First-principles data

compound; system; functional; remark; electron trapping cross-section at 300 K, direct multiphonon mechanism, trap charge +1 before capture [cm²]; electron trapping cross-section at 150 K, direct multiphonon mechanism, trap charge +1 before capture [cm²]; electron trapping cross-section at 450 K, direct multiphonon mechanism, trap charge +1 before capture [cm²]; electron capture coefficient C_n at 300 K by direct multiphonon capture, initial charge state +1 [cm³/s]; activation energy of the electron capture cross-section near 300 K, charge state +1 [eV]
diamond cubic Si; Fe_i–C_Si pair, net magnetization 3 μB (q = +1), 2 μB (q = 0), metastable geometry for q = +1; HSE06 + one-dimensional multiphonon theory; "the pair isn't bound at some charges; other routes probably dominate; such values missed their lab check badly, and real capture can be far faster"; 1.9e-16; 4e-17; 5.7e-16; 3.9e-09; 0.07